SbXeF7 [P2_1/c, #14]; r²SCAN+rVV10; Xe NQCC (absolute value) 709 MHz; maximum xenon nuclear quadrupole resonance (NQR) frequency 355 MHz